{"compound": "CuPt-ordered Ga0.5Al0.5As", "method": "DFT (r2SCAN)", "lattice thermal conductivity along the a axis at 300 K from the Boltzmann transport equation with r2SCAN [W/m-K]": 46.24, "lattice thermal conductivity along the b axis at 300 K (BTE, r2SCAN) [W/m-K]": 46.24, "c-axis lattice thermal conductivity at 300 K from the Boltzmann transport equation with r2SCAN [W/m-K]": 39.25, "MFP below which phonons contribute 50% of κ_lat at 300 K (r²SCAN, BTE) [nm]": 187.1, "isotopically pure average lattice thermal conductivity at 300 K (r2SCAN, BTE) [W/m-K]": 44.79, "r2SCAN BTE 4ph share of heat-carrying phonon scattering at T = 300 K [%]": 10.0, "experiment": "Ga0.5Al0.5As (alloy, F-43m): thermal conductivity = 11 W/(m K) (alloy)"}
{"compound": "BeGeAs2", "space_group": "I-42d", "method": "r2SCAN+rVV10", "lattice thermal conductivity along the a axis at 300 K from the Boltzmann transport equation with r2SCAN [W/m-K]": 47.66, "lattice thermal conductivity along the b axis at 300 K (BTE, r2SCAN) [W/m-K]": 47.66, "c-axis lattice thermal conductivity at 300 K from the Boltzmann transport equation with r2SCAN [W/m-K]": 45.84, "MFP below which phonons contribute 50% of κ_lat at 300 K (r²SCAN, BTE) [nm]": 382.8, "isotopically pure average lattice thermal conductivity at 300 K (r2SCAN, BTE) [W/m-K]": 49.70, "r2SCAN BTE 4ph share of heat-carrying phonon scattering at T = 300 K [%]": 6.1}
{"compound": "LaGaTeO6", "space_group": "P-31c", "method": "DFT (r2SCAN)", "lattice thermal conductivity along the a axis at 300 K from the Boltzmann transport equation with r2SCAN [W/m-K]": 7.51, "lattice thermal conductivity along the b axis at 300 K (BTE, r2SCAN) [W/m-K]": 7.51, "c-axis lattice thermal conductivity at 300 K from the Boltzmann transport equation with r2SCAN [W/m-K]": 5.92, "MFP below which phonons contribute 50% of κ_lat at 300 K (r²SCAN, BTE) [nm]": 27.5, "isotopically pure average lattice thermal conductivity at 300 K (r2SCAN, BTE) [W/m-K]": 7.01, "r2SCAN BTE 4ph share of heat-carrying phonon scattering at T = 300 K [%]": 3.9}
{"compound": "FeTi2O5", "space_group": "Cmcm", "method": "DFT (r2SCAN)", "remark": "without scattering by spins", "lattice thermal conductivity along the a axis at 300 K from the Boltzmann transport equation with r2SCAN [W/m-K]": 7.39, "lattice thermal conductivity along the b axis at 300 K (BTE, r2SCAN) [W/m-K]": 6.92, "c-axis lattice thermal conductivity at 300 K from the Boltzmann transport equation with r2SCAN [W/m-K]": 6.11, "isotopically pure average lattice thermal conductivity at 300 K (r2SCAN, BTE) [W/m-K]": 6.83, "r2SCAN Boltzmann-transport lattice thermal conductivity κ_l along the best-conducting direction at 300 K [W/m-K]": 7.39}
{"compound": "NaGdGeO4", "space_group": "Pnma", "method": "DFT (r2SCAN)", "remark": "without scattering by spins", "lattice thermal conductivity along the a axis at 300 K from the Boltzmann transport equation with r2SCAN [W/m-K]": 3.14, "lattice thermal conductivity along the b axis at 300 K (BTE, r2SCAN) [W/m-K]": 4.78, "c-axis lattice thermal conductivity at 300 K from the Boltzmann transport equation with r2SCAN [W/m-K]": 3.63, "isotopically pure average lattice thermal conductivity at 300 K (r2SCAN, BTE) [W/m-K]": 3.89, "r2SCAN Boltzmann-transport lattice thermal conductivity κ_l along the best-conducting direction at 300 K [W/m-K]": 4.78}
{"compound": "CsNaTe", "space_group": "P4/nmm", "method": "r2SCAN+rVV10", "lattice thermal conductivity along the a axis at 300 K from the Boltzmann transport equation with r2SCAN [W/m-K]": 1.50, "lattice thermal conductivity along the b axis at 300 K (BTE, r2SCAN) [W/m-K]": 1.50, "c-axis lattice thermal conductivity at 300 K from the Boltzmann transport equation with r2SCAN [W/m-K]": 0.85, "MFP below which phonons contribute 50% of κ_lat at 300 K (r²SCAN, BTE) [nm]": 17.6, "isotopically pure average lattice thermal conductivity at 300 K (r2SCAN, BTE) [W/m-K]": 1.29, "r2SCAN BTE 4ph share of heat-carrying phonon scattering at T = 300 K [%]": 16.0}
{"compound": "Ga2SiS", "space_group": "I-42d", "method": "DFT (r2SCAN)", "lattice thermal conductivity along the a axis at 300 K from the Boltzmann transport equation with r2SCAN [W/m-K]": 12.95, "lattice thermal conductivity along the b axis at 300 K (BTE, r2SCAN) [W/m-K]": 12.95, "c-axis lattice thermal conductivity at 300 K from the Boltzmann transport equation with r2SCAN [W/m-K]": 13.41, "MFP below which phonons contribute 50% of κ_lat at 300 K (r²SCAN, BTE) [nm]": 180.1, "isotopically pure average lattice thermal conductivity at 300 K (r2SCAN, BTE) [W/m-K]": 13.29, "r2SCAN BTE 4ph share of heat-carrying phonon scattering at T = 300 K [%]": 9.0}
{"compound": "LuFe2ScO6", "space_group": "P3", "method": "DFT (r2SCAN)", "remark": "without scattering by spins", "lattice thermal conductivity along the a axis at 300 K from the Boltzmann transport equation with r2SCAN [W/m-K]": 6.72, "lattice thermal conductivity along the b axis at 300 K (BTE, r2SCAN) [W/m-K]": 6.72, "c-axis lattice thermal conductivity at 300 K from the Boltzmann transport equation with r2SCAN [W/m-K]": 6.92, "isotopically pure average lattice thermal conductivity at 300 K (r2SCAN, BTE) [W/m-K]": 6.80, "r2SCAN Boltzmann-transport lattice thermal conductivity κ_l along the best-conducting direction at 300 K [W/m-K]": 6.92}